| Compound | Symmetry | Case | Theory | Result | measured |
|---|---|---|---|---|---|
| As$_2$Be | P2$_1$/c | absolute temperature 300 K | r2SCAN | lattice thermal conductivity (k$_L$) 42 W/m·K; isotopically pure lattice thermal conductivity 42 W/m·K; κ$_L$ at 100 nm grain size 12 W/m·K; phonon thermal diffusivity D$_{ph}$ 23 mm²/s; ρc_v 1.78 MJ/(m³ K); heat-capacity-weighted phonon–phonon linewidth in per cent of frequency 0.27 | - |
| GeP | R3m | absolute temperature 600 K | r²SCAN+rVV10 | lattice thermal conductivity (κ$_l$) along [100] 32 W/m·K; lattice thermal conductivity along the b axis 32 W/m·K; κ$_L$,c 1.6 W/m·K | - |
| HfMnO$_4$ | P2/c | absolute temperature 600 K | r²SCAN+U | lattice thermal conductivity (k$_L$) 2.4 W/m·K; isotopically pure lattice thermal conductivity 2.4 W/m·K; κ$_L$ at 100 nm grain size 2.2 W/m·K; phonon thermal diffusivity D$_{ph}$ 0.65 mm²/s; ρc_v 3.69 MJ/(m³ K); heat-capacity-weighted phonon–phonon linewidth in per cent of frequency 4.9 | - |
| GeSiSe3 | C2/m | at 300 K | r²SCAN+rVV10 | lattice thermal conductivity (k$_L$) 4.7 W/m·K; isotopically pure lattice thermal conductivity 4.9 W/m·K; κ$_L$ at 100 nm grain size 3.5 W/m·K; phonon thermal diffusivity D$_{ph}$ 3.1 mm²/s; ρc_v 1.51 MJ/(m³ K); heat-capacity-weighted phonon–phonon linewidth in per cent of frequency 1.1 | - |
| Ca$_4$P$_2$Te | Fd$\bar{3}$m | absolute temperature 600 K | r²SCAN+rVV10 | lattice thermal conductivity (k$_L$) 1.8 W/m·K; isotopically pure lattice thermal conductivity 1.8 W/m·K; κ$_L$ at 100 nm grain size 1.5 W/m·K; phonon thermal diffusivity D$_{ph}$ 1.5 mm²/s; ρc_v 1.23 MJ/(m³ K); heat-capacity-weighted phonon–phonon linewidth in per cent of frequency 3.5 | - |
| Ag$_6$NbS$_8$Ta | P$\bar{4}$m2 | absolute temperature 300 K | r²SCAN+rVV10 | lattice thermal conductivity (κ$_l$) along [100] 1.5 W/m·K; lattice thermal conductivity along the b axis 1.5 W/m·K; κ$_L$,c 1.5 W/m·K | - |
| CuSScSe$_2$Sr | Cmcm | absolute temperature 300 K | r2SCAN | lattice thermal conductivity (κ$_l$) along [100] 4.3 W/m·K; lattice thermal conductivity along the b axis 1.9 W/m·K; κ$_L$,c 2.8 W/m·K | - |
| CrCu$_2$O$_4$Sc | P$\bar{3}$m1 | absolute temperature 300 K | r²SCAN+U | lattice thermal conductivity (κ$_l$) along [100] 28 W/m·K; lattice thermal conductivity along the b axis 28 W/m·K; κ$_L$,c 42 W/m·K | - |
| sodalite-type Al$_6$O$_{12}$Sr$_4$Te | - | absolute temperature 300 K | r2SCAN | lattice thermal conductivity (k$_L$) 1.8 W/m·K; isotopically pure lattice thermal conductivity 1.8 W/m·K; κ$_L$ at 100 nm grain size 1.6 W/m·K; phonon thermal diffusivity D$_{ph}$ 1.1 mm²/s; ρc_v 1.66 MJ/(m³ K); heat-capacity-weighted phonon–phonon linewidth in per cent of frequency 3.9 | - |
| La$_2$O$_6$PdZn | P2$_1$/c | absolute temperature 600 K | r2SCAN | lattice thermal conductivity (k$_L$) 2.2 W/m·K; isotopically pure lattice thermal conductivity 2.2 W/m·K; κ$_L$ at 100 nm grain size 1.8 W/m·K; phonon thermal diffusivity D$_{ph}$ 0.69 mm²/s; ρc_v 3.14 MJ/(m³ K); heat-capacity-weighted phonon–phonon linewidth in per cent of frequency 6.2 | - |
| rutile F$_2$Mg | P4$_2$/mnm | absolute temperature 300 K | r2SCAN | lattice thermal conductivity (κ$_l$) along [100] 18 W/m·K; lattice thermal conductivity along the b axis 18 W/m·K; κ$_L$,c 30 W/m·K | thermal conductivity = 21 W/(m K) (single crystal, in the basal plane), thermal conductivity = 30 W/(m K) (single crystal, along c) |
| Ca$_4$P$_8$Sr | C2/m | absolute temperature 600 K | r2SCAN | lattice thermal conductivity (κ$_l$) along [100] 2.1 W/m·K; lattice thermal conductivity along the b axis 1.8 W/m·K; κ$_L$,c 2.6 W/m·K | - |